Computed values

We ran r2SCAN+rVV10 on Mo(CO)6 adsorbed on a full inhibitor layer of hexanethiol (bound by HexSH → C6H13S* + ½ H2; 5.9 per nm²) on Mo (110), bare (1.54 nm² cell) and found that its closest approach of the molecule's O to any inhibitor H atom is 2.60 Å, its elevation of the precursor's Mo above the highest non-hydrogen atom of the undisturbed layer is 3.9 Å and its net Bader charge on the adsorbed molecule is -0.08 e. When MoO2Cl2 adsorbed on a full inhibitor layer of butanoic acid (bound by nPrCOOH → C4H7O2* + ½ H2; 5.6 per nm²), less one molecule per cell, on bare TiN(100) slab (1.78 nm² cell) is calculated with r2SCAN+rVV10 (remark: it binds more strongly between the inhibitors; the adsorbed precursor is ionized, so this holds only at about one per cell), the closest approach of the molecule's O to any inhibitor H atom is 2.33 Å, the elevation of the precursor's Mo above the highest non-hydrogen atom of the undisturbed layer is 1.6 Å and the net Bader charge on the adsorbed molecule is -0.46 e.